crystal, space group, method, theoretical band gap [eV]
BaMgOSe, Pm, DFT (PBE), 1.94
TiC₃O₈, C2, DFT (PBEsol), 2.62